First-principles data

[scalar-relativistic r2SCAN] an isolated pair of neutral Co and Te atoms, lowest electronic state found, classical scattering by the repulsive part of the potential, Co striking Te at rest, by laboratory energy (remark: not checked against measurements): S_n at 146 eV = 276 eV Å², S_n at 439 eV = 529 eV Å², S_n at 1462 eV = 953 eV Å², S_n at 4386 eV = 1520 eV Å²